Simulation summary

Within revPBE, BaAu2PbO4 (space group C2/m, no. 12) (remark: doubtful) is found to have an electronic DOS in a window of about ±0.2 eV centered on the Fermi energy of 0.178 states/eV per atom.
A nanosheet of TiSn2Se6 (space group C2/m, no. 12) (1 layer thick) was studied in LDA, where its electronic DOS in a window of about ±0.2 eV centered on the Fermi energy equals 0.264 states/eV per atom.
A (001)-cut slab of TiSi2 (approximately 8 Å thick, with Zr on the outermost Ti sites) was studied in LDA, where its electronic DOS in a window of about ±0.2 eV centered on the Fermi energy equals 0.537 states/eV per atom.
A (001)-cut slab of FeB (with a thickness of about 7 Å) was studied in GGA-PBEsol, where its electronic DOS in a window of about ±0.2 eV centered on the Fermi energy equals 0.801 states/eV per atom, its spin polarisation in the vicinity of the Fermi level equals -62.06 % and its largest single-site spin moment (m_max) equals 1.672 μ_B.